Calculated properties

| compound | symmetry | system | functional | theoretical E$_g$^dir [eV] | direction-averaged hole mass m$_h$ (harmonic mean) [m0] |
|---|---|---|---|---|---|
| Al$_3$B$_5$N$_5$P$_3$ | Cm | atomically thin sheet, number of layers: 1 | HSE06+D3(BJ) | 2.980 | 0.308 |